Simulation summary

Q: What does r²SCAN give for a Ba-for-Hf substitution in HfSiO<sub>4</sub> (I4<sub>1</sub>/amd) (remark: this charge state isn't settled)?
A: The distance from the Ba atom to its nearest neighbour, O (charge -1) is 2.34 Å, the displacement of the Ba atom from the lattice site (charge -1) is 0.04 Å, the distance from the Ba atom to its nearest neighbour, O (charge -2) is 2.38 Å and the displacement of the Ba atom from the lattice site (charge -2) is 0.01 Å.